Calculated properties

Task: estimate the rev-vdW-DF2 result for an ordered monolayer of the thiol C6HF5S (R-SH → RS* + H*, R = pentafluorophenyl, H* on a surface anion) on wurtzite ZnO, clean (10-10) surface (3.98 × 10¹⁴ molecules/cm², 2 per cell) (remark: this kind of calculation missed its lab check; such tilts were far too large).
Answer: mean chain tilt from the substrate normal 27.5 °

Q: What does rev-vdW-DF2 give for an ordered monolayer of the phosphonic acid C4H11O3P (R-PO(OH)2 → RPO3H* + H*, R = butyl, H* on a surface anion) on clean AlN(10-10) surface (4.32 × 10¹⁴ molecules/cm², 2 per cell) (remark: this kind of calculation missed its lab check; such tilts were far too large; protons moved, so the layer isn't quite the equation's product; the molecules pull a cation off the surface, and may etch it)?
A: The mean chain tilt from the substrate normal is 40.5 °.

Task: estimate the rev-vdW-DF2 result for an ordered monolayer of the amine C4H11N (R-NH2 → RNH2*, R = butyl) on bare (0001)-oriented titanium surface (3.85 × 10¹⁴ molecules/cm², 2 per cell) (remark: this kind of calculation missed its lab check; r2SCAN+rVV10's magnetism here may be an artefact; such tilts were far too large; without spin, though the layer may be magnetic).
Answer: mean chain tilt from the substrate normal 57.5 °

Task: estimate the rev-vdW-DF2 result for an ordered monolayer of the aminosilane C22H49NSi (O-H* + R-SiMe2(NMe2) → O-SiMe2R* + HNMe2, R = octadecyl) on hydroxylated α-Al2O3(1-102) with terminal and bridging OH densities of 4.1 and 4.1 nm⁻² respectively (2.74 × 10¹⁴ molecules/cm², 2 per cell) (remark: this kind of calculation missed its lab check; such tilts were far too large).
Answer: mean chain tilt from the substrate normal 59 °

Task: estimate the rev-vdW-DF2 result for an ordered monolayer of the silanetriol C6H8O3Si (O-H* + R-Si(OH)3 → O-Si(OH)2R* + H2O, R = phenyl) on 4H-SiC(0001), with one OH on each top Si atom (4.07 molecules per nm², 2 per cell) (remark: this kind of calculation missed its lab check; on the hexagonally stacked one of this polytype's two terraces; such tilts were far too large; the silanes aren't cross-linked).
Answer: mean chain tilt from the substrate normal 29 °

Q: What does rev-vdW-DF2 give for an ordered monolayer of the phosphonic acid C6H7O3P (R-PO(OH)2 → RPO3H* + ½ H2, R = phenyl) on clean NiAl(110) surface (3.46 × 10¹⁴ molecules/cm², 2 per cell) (remark: this kind of calculation missed its lab check; such tilts were far too large)?
A: The mean chain tilt from the substrate normal is 38 °.

Q: What does rev-vdW-DF2 give for an ordered monolayer of the silanetriol C12H28O3Si (O-H* + R-Si(OH)3 → O-Si(OH)2R* + H2O, R = dodecyl) on hydroxylated rutile SnO2(110), with 4.7 terminal OH and 4.7 bridging OH per nm² (4.66 × 10¹⁴ molecules/cm², 2 per cell) (remark: this kind of calculation missed its lab check; sensitive to the slab's thickness; such tilts were far too large; the silanes aren't cross-linked; includes a rearrangement of the surface)?
A: The mean chain tilt from the substrate normal is 29 °.